First-principles data

When As on N's site next to Mn on Ga's site in wurtzite GaN in P63mc (charge -1, spin 5/2, about C3v symmetry, nucleus: Ga with 4 N at 1.90 to 1.99 Å, 2.84 Å from the atom with the most spin, mean of 3 alike) is calculated with DD-PBE0 on HSE06 geometries, the ⁶⁹Ga quadrupole coupling constant is 9.43 MHz and the Voronoi atomic spin population ρ is 0.008 electrons.